r²SCAN predicts that the calcium platinum aluminum silicide CaPtAl2Si (I4mm) has a free-carrier plasma frequency of 4.74 eV, an RMS Fermi velocity of 7.77 ×10⁵ m/s, a resistivity–mean free path product (ρλ) of 17.5 ×10⁻¹⁶ Ω m², a lowest free-carrier plasma energy of 3.99 eV, a ħω_p (max) of 5.07 eV and a ρλ along the most favorable axis of 15.6 ×10⁻¹⁶ Ω m².

r²SCAN predicts that the scandium bismuth arsenide Sc5Bi2As2 (Cmce) has a free-carrier plasma frequency of 1.57 eV, an RMS Fermi velocity of 1.90 ×10⁵ m/s, a resistivity–mean free path product (ρλ) of 40.4 ×10⁻¹⁶ Ω m², a lowest free-carrier plasma energy of 1.42 eV, a ħω_p (max) of 1.67 eV and a ρλ along the most favorable axis of 37.3 ×10⁻¹⁶ Ω m².

r²SCAN predicts that the rhodium silicide Rh3Si2 (P-3m1) has a free-carrier plasma frequency of 5.42 eV, an RMS Fermi velocity of 8.25 ×10⁵ m/s, a resistivity–mean free path product (ρλ) of 14.4 ×10⁻¹⁶ Ω m², a lowest free-carrier plasma energy of 4.71 eV, a ħω_p (max) of 5.75 eV and a ρλ along the most favorable axis of 13.0 ×10⁻¹⁶ Ω m².

r²SCAN predicts that the strontium rhodium germanide Sr2Rh3Ge2 (Pmma) has a free-carrier plasma frequency of 2.49 eV, an RMS Fermi velocity of 3.27 ×10⁵ m/s, a resistivity–mean free path product (ρλ) of 27.7 ×10⁻¹⁶ Ω m², a lowest free-carrier plasma energy of 2.23 eV, a ħω_p (max) of 2.71 eV and a ρλ along the most favorable axis of 23.9 ×10⁻¹⁶ Ω m².